r2SCAN+rVV10 run on Si(100)-(2×1), with one OH and one H on each dimer, and every OH on the same side of the row, after replacing 1.7 OH per nm² by F, 1.18 nm² cell (remark: this method missed its lab check on level shifts) finished: highest occupied level of the slab's upper half (relative to vacuum) = -5.38 eV, lowest unoccupied level of the slab's upper half (relative to vacuum) = -4.04 eV
TASK on r2SCAN geometries run on Si3Ge in the P-4m2 structure with phosphorus substituting for 12.5% of the germanium (1.5×10²¹ dopant atoms per cm³), periodically doped ordered alloy, neutral impurities, r2SCAN cell parameters from before doping, excluding SOC (remark: not checked against measurements; the sampled k-points may miss some valleys) finished: Fermi level above the conduction band edge (undoped host with as many electrons in jellium) = 0.622 eV
HSE06 ΔSCF on r2SCAN+rVV10 geometries run on α-cristobalite SiO2(101) with 4.9 single silanols per nm², Ga atom (bonded to 3 Cl, and to O of the surface) of intact adsorbed GaCl3, coverage 0.61 per nm² (remark: its lab check passed, but had no case like this; its calibration, in a metal, may not carry over) finished: core-level Ga 2p3/2 binding energy (from the vacuum level of the adsorbate-free surface, calibrated to one measured line) = 1124.68 eV
transition-state theory on ωB97M(2)//PBE0-D3(BJ) run on gas-phase reaction Hf(OMe)3(OEt) → Hf(OH)(OMe)3 + C2H4 (remark: not checked against measurements) finished: log10 of the high-pressure rate constant in s⁻¹ (200 °C) = -16.9, log10 of the high-pressure rate constant in s⁻¹ (300 °C) = -11.5, log10 of the high-pressure rate constant in s⁻¹ (400 °C) = -7.7
ωB97M-V//ωB97X-D3(BJ) run on gas-phase dissociative electron attachment e⁻ + Ga(tBu) → Ga⁻ + tBu (remark: not checked against measurements; an atom's spin-orbit lowering may be too small) finished: thermochemical threshold energy at 0 K = 1.95 eV
ωB97M-V//ωB97X-D3(BJ) run on gas-phase dissociation BH2(NEtMe) → BH(NEtMe) + H (remark: not checked against measurements) finished: bond dissociation energy at 0 K = 4.58 eV
DD-RSH-CAM run on beta-SiC, vanadium substitutional on C (remark: this method missed its lab check on levels) finished: emission width at 300 K (hole capture at charge +1) = 0.43 eV
r2SCAN+rVV10//rev-vdW-DF2 run on reaction Pt(CH3)2(CO)2(g) + SiH3CH3(g) → PtSi(s) + 2 CO(g) + 3/2 H2(g) + 3 CH3(g) (remark: this method missed its lab check, putting depositions too far uphill) finished: electronic reaction energy = 4.37 eV, reaction free energy with each gas at 1 bar (200 °C) = 1.05 eV, reaction free energy with each gas at 1 bar (300 °C) = 0.46 eV, reaction free energy with each gas at 1 bar (400 °C) = -0.13 eV